Simulation summary

[r²SCAN] monoclinic Y₂Sc₂ZrP₃ (P2₁/c, #14): D_calc = 4.64 g/cm³, formation energy ΔEcp relative to the most competing phases = 73 meV per atom, density of states at the Fermi level = 0.55 per eV per atom